Simulation summary

With DFT (r2SCAN), we obtain for YZr2Sn in Cmcm, No. 63 a B0 of 76 GPa. Calculations on Te2SeO7 in Pmn21, No. 31 with DFT (r2SCAN) yield a B0 of 28 GPa.